DFT results

Crystal, Space group, Case, Method, Density of states N(E) averaged over approximately E_F ± 0.2 eV [states/eV per atom]
Hf2CN(110) surface, "P4/mmm, No. 123", film 9.1 angstroms in thickness, DFT (PBEsol), 0.185